Simulation summary

Compound  Space group  System  Method  Remark  Result
orthorhombic Bi2La  No. 64  (110) face, 6.9 Å thick film  DFT-PBEsol  doubtful  DOS within ~0.2 eV of EF 0.417 states/eV per atom
orthorhombic CoGeNiSi  No. 26  (010) face, 11.6 Å thick film  DFT (LDA)  -  DOS within ~0.2 eV of EF 0.356 states/eV per atom
monoclinic Ni4Pt3  No. 12  -  DFT-PBE  -  DOS within ~0.2 eV of EF 1.571 states/eV per atom; spin polarisation near the Fermi level -64.11 %; largest local magnetic moment (spin contribution) 0.761 μ_B
monoclinic Al5Cu3Ru2  No. 12  (110) face, 15.9 Å thick film  DFT-PBEsol  -  DOS within ~0.2 eV of EF 0.404 states/eV per atom